Simulation summary

DFT-HSE06 predicts that a complex of fluorine at the oxygen position and boron at the silicon position in zircon-type hafnium(IV) silicate (most stable geometry for each charge state) (remark: not checked against measurements) has a (+/0) level relative to the valence band maximum of 0.38 eV, a pressure derivative of the (+1/0) level position above the valence-band maximum of -12 meV/GPa and a shift per unit pressure of the (+1/0) trap depth measured from the conduction band edge, E_C − E_T of 37 meV/GPa.

DD-RSH-CAM predicts that interstitial Ti in ZnInGaO4 [R3m] (remark: a lower state may be missing; a less sure level; less sure for a partly filled d or f shell; the host's gap may be too wide; the guest may have taken a host atom's site; this method missed its lab check) has a (4+/3+) level relative to the valence band maximum of 3.27 eV.

In experiments on InSb (F-43m), the defect level above the valence band is 0.0425 eV (single crystal, for Au, deep acceptor, ground state, zero-field intercept, magneto-optical photoconductivity). r²SCAN+rVV10 with HSE06 band edges gives gold at the indium position in indium monoantimonide-I (remark: an unsure finite-size correction; spin-orbit coupling matters here, and is left out; less sure for a partly filled d or f shell; may be too deep; a charge may not be stable; only probably shallow; this method missed its lab check) a (0/-) level relative to the valence band maximum of 0.16 eV and a (0/-) level's depth below the conduction band minimum of 0.20 eV.

DFT-HSE06 gives nickel in an interstitial position in stibnite antimony(III) sulfide (remark: a lower state may be missing; less sure for a partly filled d or f shell; this method missed its lab check) a (+/2-) level relative to the valence band maximum of 1.36 eV and a (+/2-) level's depth below the conduction band minimum of 0.48 eV.

r²SCAN with HSE06 band edges + a hydrogenic model with r²SCAN's band mass predicts that potassium in an interstitial position in Ga7AlAs8 [F-43m] (alloy with ordered site occupancies) (remark: a lower state may be missing; spin-orbit coupling matters here, and is left out) has a (+/0) level relative to the valence band maximum of 1.48 eV and a (+/0) level's depth below the conduction band minimum of 0.01 eV.

HISS gives Cr on Si's site in Si2N2O [Cmc21] (net spin 1 μB at charge +1 and 2 μB at charge 0) (remark: this method missed its lab check) a (+/0) level relative to the valence band maximum of 0.79 eV and a (+/0) level's depth below the conduction band minimum of 6.64 eV.

r²SCAN with HSE06 band edges predicts that bromine at the oxygen position in LiNbO3-type lithium metatantalate (remark: the host's gap is unsure; this method missed its lab check) has a (3+/+) level relative to the valence band maximum of 1.37 eV and a (3+/+) level's depth below the conduction band minimum of 4.07 eV.

DD-RSH-CAM gives molybdenum in an interstitial position in dizinc stannate (Zn2SnO4) [P4122] (remark: a lower state may be missing; the guest may have taken a host atom's site; less sure for a partly filled d or f shell; a charge may not be stable; the host's gap may be too wide; this method missed its lab check) a (5+/4+) level relative to the valence band maximum of 1.74 eV and a (5+/4+) level's depth below the conduction band minimum of 3.04 eV.

DFT-HSE06 gives Si on Hf's site next to W on Hf's site in monoclinic HfO2 [P21/c] (net spin 1 μB at charge +1 and 2 μB at charge 0, in a metastable form at charge 0) a (+/0) level relative to the valence band maximum of 3.99 eV and a (+/0) level's depth below the conduction band minimum of 1.73 eV.

DD-PBE0 on r²SCAN geometries predicts that an excess Mo atom in non-crystalline CaMgSi2O6 (ensemble mean over amorphous models, lowest-energy site in each) (remark: not checked against measurements; a learned potential made the glass) has a (4+/3+) level relative to the valence band maximum of 2.65 eV, a (3+/+) level relative to the valence band maximum of 5.09 eV and a (+/0) level relative to the valence band maximum of 5.70 eV.

r²SCAN+rVV10 on r²SCAN geometries predicts that an extra Co atom in amorphous GeS2 (mean over cells' lowest sites) (remark: not checked against measurements; a learned potential made the glass; the guest binds to a flaw of the glass in some cells) has a (0/-) level relative to the valence band maximum of 1.23 eV.

DD-RSH-CAM predicts that boron at the magnesium position in Mg3CdTe4 [P-43m] (alloy with ordered site occupancies) (remark: spin-orbit coupling matters here, and is left out; this method missed its lab check) has a (+/-) level relative to the valence band maximum of 2.69 eV and a (+/-) level's depth below the conduction band minimum of 0.67 eV.

DFT-r2SCAN gives niobium at the gallium position in beta-gallia (Ga site surrounded by 6 O atoms averaging 2.00 Å away, m_tot(q = +2) = 0 μB, m_tot(q = +1) = 1 μB) (remark: this method missed its lab check) a (2+/+) level relative to the valence band maximum of 2.34 eV and a (2+/+) level's depth below the conduction band minimum of 0.68 eV.

DFT-HSE06 predicts that C on Al's site in MgAl2O4 spinel [Fd-3m] (remark: the host's gap may be too narrow; this method missed its lab check) has a (-/3-) level relative to the valence band maximum of 5.85 eV and a (-/3-) level's depth below the conduction band minimum of 1.33 eV.

rev-vdW-DF2 gives an adatom of vanadium on free-standing monolayer 2H-WS2 (remark: such values missed their lab check) a (2+/+) level relative to the valence band maximum of -0.63 eV, a (2+/+) level's depth below the conduction band minimum of 2.49 eV, a charge-state transition energy E(+2/+1) on the absolute vacuum scale of -6.56 eV, a (+/0) level relative to the valence band maximum of 0.67 eV, a (+/0) level's depth below the conduction band minimum of 1.19 eV and a charge-state transition energy E(+1/0) on the absolute vacuum scale of -5.26 eV.

DD-RSH-CAM predicts that iron at the tantalum position in B-tantalum(V) oxide (remark: less sure for a partly filled d or f shell; this method missed its lab check) has a (+/-) level relative to the valence band maximum of 1.54 eV, a (+/-) level's depth below the conduction band minimum of 4.10 eV, a (-/2-) level relative to the valence band maximum of 2.08 eV, a (-/2-) level's depth below the conduction band minimum of 3.56 eV, a (2-/3-) level relative to the valence band maximum of 4.79 eV and a (2-/3-) level's depth below the conduction band minimum of 0.86 eV.

DFT-r2SCAN predicts that N on O's site in monoclinic ZrO2 [P21/c] (on the O site with 3 Zr neighbours at a mean 2.09 Å, net spin 0 μB at charge +3 and 1 μB at charge +2, in a metastable form at charge +3) (remark: one charge is never the lowest (negative U); a lower electronic state was found; the host itself traps this carrier about as well; this method missed its lab check) has a (3+/2+) level relative to the valence band maximum of 0.02 eV and a (3+/2+) level's depth below the conduction band minimum of 4.14 eV.

DD-r²SCAN predicts that Rh on C's site in C [Fd-3m] (net spin 0 μB at charge +1 and 1 μB at charge 0) has a (+/0) level relative to the valence band maximum of 3.01 eV and a (+/0) level's depth below the conduction band minimum of 2.58 eV.

DD-RSH-CAM predicts that interstitial C in HfZrO4 [P-1] (an ordered alloy) (remark: a lower state may be missing; this method missed its lab check) has a (2+/2-) level relative to the valence band maximum of 4.39 eV and a (2+/2-) level's depth below the conduction band minimum of 2.14 eV.

PBEsol on r²SCAN geometries predicts that an interstitial Co impurity in hydrogenated silicon carbonitride dielectric (amorphous SiCN:H, [H] = 21 at.%) (ensemble mean over amorphous models, lowest-energy site in each) (remark: not checked against measurements; the glass is a bond-switching model; the guest binds to a flaw of the glass in some cells; this method may prefer other sites) has a (+/0) level relative to the valence band maximum of 1.20 eV and a (0/-) level relative to the valence band maximum of 1.55 eV.

DD-RSH-CAM predicts that bromine at the oxygen position in B-niobia [C2/c] (Wyckoff position 4e, coordinated by 2 Nb at 1.93 Å on average) (remark: an unsure finite-size correction; this method missed its lab check) has a (7+/+) level relative to the valence band maximum of 1.84 eV and a (7+/+) level's depth below the conduction band minimum of 2.98 eV.

DFT-r2SCAN gives an excess W atom in non-crystalline GeS2 (ensemble mean over amorphous models, lowest-energy site in each) (remark: not checked against measurements; a learned potential made the glass; the guest binds to a flaw of the glass in some cells; inside a band) a (4+/2+) level relative to the valence band maximum of -1.01 eV.

r²SCAN with HSE06 band edges predicts that rhenium at the dysprosium position in cubic dysprosium(III) oxide (8a site, CN = 6 (O), d_avg = 2.28 Å) (remark: spin-orbit coupling matters here, and is left out; less sure for a partly filled d or f shell; an unsure finite-size correction; the host's gap may be too narrow) has a (4+/3+) level relative to the valence band maximum of 1.20 eV and a (4+/3+) level's depth below the conduction band minimum of 4.25 eV.

DD-RSH-CAM gives sodium at the barium position in rhombohedral barium titanium oxide [R3m] (remark: this method missed its lab check) a (3+/+) level relative to the valence band maximum of 1.41 eV, a (3+/+) level's depth below the conduction band minimum of 3.78 eV, a (+/-) level relative to the valence band maximum of 1.47 eV and a (+/-) level's depth below the conduction band minimum of 3.72 eV.